{"formula": "Al adatom on Al-terminated D023 Al3Zr(112)", "case": "bulk-truncated surface, most stable termination", "xc": "RPBE", "remark": "the same calculation in r2SCAN missed its lab check on pure metals' adatoms", "migration barrier parallel to [-110] [eV]": 0.33, "activation energy for diffusion along [-110] (formation + migration), stoichiometric crystal at 300 °C [eV]": 0.81, "migration barrier along [-110] relative to the lowest metastable state on the path [eV]": 0.29, "E_m⊥, migration barrier perpendicular to the [-110] direction [eV]": 1.01, "Arrhenius activation energy for diffusion (formation + migration) at right angles to [-110], stoichiometric material at 300 °C [eV]": 1.49}
{"formula": "the gas-phase dissociative electron attachment e⁻ + HfCp(OH)2 → Hf(OH)2 + Cp⁻", "xc": "PBE0-D3(BJ)//ωB97X-D3(BJ)", "remark": "not checked against measurements", "thermochemical threshold at 0 K [eV]": 2.58}